When In$_{3}$Fe [P4$_{2}$/mnm] is calculated with PBEsol (remark: without LO-TO splitting), the ω$_{max}$(Γ) is 266 cm-1.